| Compound | Symmetry | Case | Theory | Remark | Result |
|---|---|---|---|---|---|
| rutile GeO2 | P42/mnm | Zr on Ge's site | r2SCAN | - | nearest-neighbour Zr–O distance, charge state +1 1.94 Å; Zr off-site displacement, q = +1 0.32 Å; nearest-neighbour Zr–O distance, charge state 0 2.03 Å; Zr off-site displacement, q = 0 0.01 Å |
| alpha-quartz O2Si | - | Zr atom occupying a Si lattice site (ZrSi) | HSE06 | this charge state isn't settled | nearest-neighbour Zr–O distance, charge state +2 1.86 Å; Zr off-site displacement, q = +2 1.62 Å; nearest-neighbour Zr–O distance, charge state 0 1.92 Å; Zr off-site displacement, q = 0 0.19 Å; nearest-neighbour Zr–O distance, charge state -2 1.93 Å; Zr off-site displacement, q = -2 0.55 Å |
| alpha-OSn | - | Zr atom occupying a Sn lattice site (ZrSn) | DD-RSH-CAM | - | nearest-neighbour Zr–O distance, charge state +2 2.02 Å; Zr off-site displacement, q = +2 0.16 Å; nearest-neighbour Zr–O distance, charge state +1 2.04 Å; Zr off-site displacement, q = +1 0.24 Å |
| ZnInGaO4 | R3m | Zr on In's site | HSE06 | - | nearest-neighbour Zr–O distance, charge state +1 2.09 Å; Zr off-site displacement, q = +1 0.23 Å |
| tetragonal PbTiO3 | P4mm | Zr on Ti's site | HSE06 | - | nearest-neighbour Zr–O distance, charge state 0 1.92 Å; Zr off-site displacement, q = 0 0.01 Å |
| bixbyite In2O3 | Ia-3 | Zr atom occupying an In lattice site (ZrIn), on the 24d site with 6 O neighbours at a mean 2.19 Å | r2SCAN | - | nearest-neighbour Zr–O distance, charge state +1 2.08 Å; Zr off-site displacement, q = +1 0.00 Å |
| rhombohedral FOY | - | Zr atom occupying an Y lattice site (ZrY) | HSE06 | - | nearest-neighbour Zr–O distance, charge state +1 2.06 Å; Zr off-site displacement, q = +1 0.12 Å; nearest-neighbour Zr–O distance, charge state 0 2.13 Å; Zr off-site displacement, q = 0 0.16 Å; nearest-neighbour Zr–O distance, charge state -1 2.08 Å; Zr off-site displacement, q = -1 0.32 Å |
| HfO4Si | I41/amd | Zr atom occupying a Hf lattice site (ZrHf) | r2SCAN | - | nearest-neighbour Zr–O distance, charge state -1 2.19 Å; Zr off-site displacement, q = -1 0.00 Å |
| wurtzite BeO | P63mc | Zr atom occupying a Be lattice site (ZrBe) | r2SCAN | - | nearest-neighbour Zr–O distance, charge state -1 2.03 Å; Zr off-site displacement, q = -1 0.48 Å; nearest-neighbour Zr–O distance, charge state -2 2.05 Å; Zr off-site displacement, q = -2 0.51 Å; nearest-neighbour Zr–O distance, charge state -4 2.04 Å; Zr off-site displacement, q = -4 0.38 Å |
| LiNbO3-type LiO3Ta | - | Zr atom occupying a Ta lattice site (ZrTa) | HSE06 | - | nearest-neighbour Zr–O distance, charge state +3 1.93 Å; Zr off-site displacement, q = +3 0.34 Å; nearest-neighbour Zr–O distance, charge state -1 2.01 Å; Zr off-site displacement, q = -1 0.00 Å |
| alpha-TeO2 | P41212 | Zr on Te's site | HSE06 | this charge state isn't settled | nearest-neighbour Zr–O distance, charge state -2 1.98 Å; Zr off-site displacement, q = -2 0.16 Å |
| Zr on W's site beside O on Se's site in free-standing monolayer 2H-WSe2 | - | - | HSE06 | such sites, shapes and spins missed their lab check | nearest-neighbour Zr–O distance in charge state +1 2.08 Å; Bader partial charge on the Zr atom, cell charge +1 1.95 e; nearest-neighbour O–W distance in charge state +1 2.05 Å; Bader partial charge on the O atom, cell charge +1 -1.21 e; nearest-neighbour Zr–O distance in charge state 0 2.09 Å; Bader partial charge on the Zr atom, cell charge 0 1.93 e |
| β-Ga2O3 | C2/m | Zr atom occupying a Ga lattice site (ZrGa), on the 4i site with 6 O neighbours at a mean 2.00 Å | HSE06 | - | nearest-neighbour Zr–O distance, charge state +1 2.01 Å; Zr off-site displacement, q = +1 0.09 Å |